First-principles data

O2 on fluorinated α-Al2O3(0001) with a terminal F coverage of 5.1 nm⁻² and a bridging F coverage of 5.1 nm⁻² (coverage 0.73 per nm², intact) was studied in r2SCAN+rVV10, where its E_def,surf equals 0.02 eV, its adsorbate distortion energy equals 0.00 eV, its interaction energy between the distorted adsorbate and distorted surface equals -0.22 eV, its nonlocal vdW term of the adsorption energy equals -0.11 eV, its change in vibrational zero-point energy (ZPE) due to adsorption equals 0.03 eV and its highest adsorbate harmonic frequency equals 1633 cm-1. Within r2SCAN+rVV10, dicobalt hexacarbonyl tert-butylacetylene adsorbed on bare GaAs(110) (coverage 0.74 per nm², intact) is found to have an E_def,surf of 0.01 eV, an adsorbate distortion energy of 0.03 eV, an interaction energy between the distorted adsorbate and distorted surface of -0.83 eV and a nonlocal vdW term of the adsorption energy of -0.62 eV. Within r2SCAN+rVV10, InMe3 adsorbed on GaN(0001), with H on three in four of the top Ga atoms (coverage 0.95 per nm², intact) (remark: the slab has an unscreened polarization field; at best metastable, as a reacted form is lower in r2SCAN+rVV10; a bond of the surface opens) is found to have an E_def,surf of 1.55 eV, an adsorbate distortion energy of 2.61 eV, an interaction energy between the distorted adsorbate and distorted surface of -5.69 eV and a nonlocal vdW term of the adsorption energy of -0.54 eV. Ru(EtCp)2 adsorbed on hydroxylated bixbyite In2O3(111), with 3.4 bridging OH per nm² (coverage 0.56 per nm², intact) was studied in r2SCAN+rVV10, where its E_def,surf equals 0.05 eV, its adsorbate distortion energy equals 0.02 eV, its interaction energy between the distorted adsorbate and distorted surface equals -1.30 eV and its nonlocal vdW term of the adsorption energy equals -0.73 eV.